| compound | case | method | Wiberg bond index (WBI) for the Zr-O bond to the departing group | partial charge on the central Zr from IAO population analysis [e] | leaving O atom charge (IAO) [e] | forming-bond Zr–O Wiberg index |
|---|---|---|---|---|---|---|
| first transition state in the aqueous cleavage of the Zr-O bond of Zr(OSiH3)2(OH)-OSiH3 (a cluster model of a silicate of Zr) by H3PO4 | 3 further explicit waters, etchant at 1 mol/L, a path on which the metal first binds the new group; at this point: Zr-O forms | ωB97M-V/SMD//B3LYP-D4 | 0.87 | 1.75 | -0.91 | 0.12 |